DFT results

1. rocksalt YN [Fm-3m]: HSE06 computed band gap 1.10 eV; vs measured: band gap = 1.5 eV